Simulation summary

compound  case  theory  remark  ΔE‡ for the hop into a neighboring Pd vacancy [eV]
In on Pd's site in amorphous Pd80Si20  mean over sites  PBEsol on r²SCAN geometries  not checked against measurements; a learned potential made the glass; some hops end in hardly any well; only 2 sites gave a value; sites were chosen for an easy hop of the host's atom  0.17